DFT results

a C dangling bond (backed by three Si) near the interface of SiO2 on the polar faces of 4H-SiC (0.8 Å into the 4H-SiC from interface 2, the C face, (000-1), of 4H-SiC against SiO2, total charge 0, reaction: C-F + H2O → C-OH + HF) was studied in HSE06 hybrid DFT (remark: one path at one site in one model; not checked against measurements), where its energy of the transition state relative to the neutral passivated site alone and H2O in the gas equals 3.73 eV and its energy of the final state relative to the neutral passivated site alone and H2O in the gas equals -0.15 eV.

a Si dangling bond (backed by two Si and one O) near the interface of HfO2/SiO2 on Si(001) (0.6 Å into the Si from interface 1, the upper (001) face of Si against SiO2, total charge 0, reaction: Si-H + H2O → Si-OH + H2) was studied in HISS (remark: one path at one site in one model; not checked against measurements), where its energy of the transition state relative to the neutral passivated site alone and H2O in the gas equals 2.02 eV.

the •Si≡O3 defect near the interface of SiO₂ on Si-strained Si₀.₇₅Ge₀.₂₅(001) (3.6 Å into the amorphous SiO2 from interface 2, total charge 0, reaction: Si-H + H2O → Si-OH + H2) was studied in HISS (remark: one path at one site in one model; an end point may not be fully relaxed; not checked against measurements), where its energy of the transition state relative to the neutral passivated site alone and H2O in the gas equals 1.53 eV.

Ge dangling bond back-bonded to two Ge and one O near the GeO₂/Ge(001) interface (0.9 Å into the Ge from interface 1, total charge 0, reaction: Ge-H + H2O → Ge-OH + H2) was studied in HISS (remark: one path at one site in one model; an end point may not be fully relaxed; more than one step, with one saddle converged; not checked against measurements), where its energy of the transition state relative to the neutral passivated site alone and H2O in the gas equals 1.62 eV.

Within HISS, a Ga dangling bond (backed by three N) near the interface of SiO2 on the polar faces of GaN (0.7 Å into the GaN from interface 1, the Ga face, (0001), of GaN against SiO2, total charge 0, reaction: Ga-H + H2O → Ga-OH + H2) (remark: one path at one site in one model; an end point may not be fully relaxed; more than one step, with one saddle converged; not checked against measurements) is found to have an energy of the transition state relative to the neutral passivated site alone and H2O in the gas of 1.13 eV.

a near-interface Si dangling-bond defect (two Ge neighbors, one O neighbor) in HfO₂/SiO₂/strained Si₀.₇₅Ge₀.₂₅(001) (lattice-matched in plane to Si) (0.4 Å into the Si0.75Ge0.25 from interface 4, the lower (001) face of Si0.75Ge0.25 against SiO2, total charge 0, reaction: among the atoms of Si-Cl + H2O, a step that breaks Si-Cl and forms Si-O, Hf-Cl and Cl-H) was studied in HSE06 hybrid DFT (remark: one path at one site in one model; a more direct path may be much lower; not checked against measurements), where its energy of the transition state relative to the neutral passivated site alone and H2O in the gas equals 0.80 eV.

Within r2SCAN+rVV10, a Si dangling bond (backed by two N and one O) near the interface of Si4O5N2 on Si(001) (4.1 Å into the amorphous Si4O5N2 from interface 1, total charge 0, reaction: Si-H + H2O → Si-OH + H2) (remark: one path at one site in one model; an end point may not be fully relaxed; more than one step, with one saddle converged; not checked against measurements) is found to have an energy of the transition state relative to the neutral passivated site alone and H2O in the gas of -0.45 eV.

Within r2SCAN meta-GGA, an As dangling bond (backed by one Al, one Ga and one In) near the interface of Al₂O₃ on As-terminated In₀.₅Ga₀.₅As(001) (1.0 Å into the In0.5Ga0.5As from interface 2, the lower As-terminated (001) face of In0.5Ga0.5As against Al2O3, total charge 0, reaction: As-H + H2O → As-OH + H2) (remark: one path at one site in one model; an end point may not be fully relaxed; more than one step, with one saddle converged; not checked against measurements) is found to have an energy of the transition state relative to the neutral passivated site alone and H2O in the gas of 0.94 eV.